Calculated properties

Task: estimate the r²SCAN on HSE06 geometries result for Ga on Al's site next to interstitial N in wurtzite AlN in P63mc (charge +2, spin 1/2, about C1 symmetry, nucleus: N with 4 Al at 1.83 to 1.90 Å, 3.7 Å from the atom with the most spin).
Answer: ¹⁴N quadrupole coupling constant e²qQ/h -0.36 MHz and site spin magnetisation (Voronoi-cell integration) 0.030 electrons